Task: estimate the r2SCAN+rVV10 result for HNCO adsorbed on the α-cristobalite SiO2 (101) surface (4.9 single silanols nm⁻²) (coverage 0.61 per nm², intact) (remark: at best metastable, as a reacted form is lower in r2SCAN+rVV10).
Answer: slab deformation energy 0.16 eV, E_def(adsorbate) 0.03 eV, interaction energy of the deformed adsorbate and surface -0.75 eV, non-local van der Waals contribution to the adsorption energy -0.13 eV, ΔZPE_ads 0.05 eV and maximum adsorbate vibrational wavenumber (harmonic approximation) 3324 cm⁻¹

Task: estimate the r2SCAN+rVV10 result for HCl on the 2×1 reconstructed Si(100) surface terminated by one H per dimer atom (coverage 0.85 per nm², intact).
Answer: slab deformation energy 0.01 eV, E_def(adsorbate) 0.00 eV, interaction energy of the deformed adsorbate and surface -0.18 eV, non-local van der Waals contribution to the adsorption energy -0.11 eV, ΔZPE_ads 0.03 eV and maximum adsorbate vibrational wavenumber (harmonic approximation) 2787 cm⁻¹